Computed values

r2SCAN+rVV10 gives C$_6$H$_6$AgClN$_4$O$_4$ (space group P-1) a 2p-projected electron count per N site in the occupied bands of 3.4, a nitrogen 2p band centre (filled states only, valence band top at zero) of -5.91 eV, a 1s-projected electron count per H site in the occupied bands of 0.6, a hydrogen 1s band centre (filled states only, valence band top at zero) of -7.74 eV, a 3p-projected electron count per Cl site in the occupied bands of 1.4 and a chlorine 3p band centre (filled states only, valence band top at zero) of -8.83 eV. r2SCAN+U+rVV10 predicts that K$_3$CoCl$_5$ (space group I4/mcm) has a 3p-projected electron count per K site in the occupied bands of 6.0, a potassium 3p band centre (filled states only, valence band top at zero) of -11.72 eV, a 3d-projected electron count per Co site in the occupied bands of 7.2, a cobalt 3d band centre (filled states only, valence band top at zero) of -2.97 eV, a 3p-projected electron count per Cl site in the occupied bands of 5.7 and a chlorine 3p band centre (filled states only, valence band top at zero) of -1.59 eV.